Calculations on W adatom on suspended single-layer 1H-MoS$_2$ with a single Re_Mo substitution with r2SCAN+rVV10 (remark: not checked against measurements; a trap on the path costs more to leave) yield an out-of-plane migration barrier through the layer from the landing site of 2.68 eV. With rev-vdW-DF2 on r2SCAN+rVV10 geometries, we obtain for one bismuth atom on an unsupported 1T-PtS$_2$ monolayer with two sulfur vacancies, one on each side, at the closest possible distance (remark: not checked against measurements; the empty opening is metastable; leaving the opening costs more) an out-of-plane migration barrier through the layer from the landing site of 2.21 eV.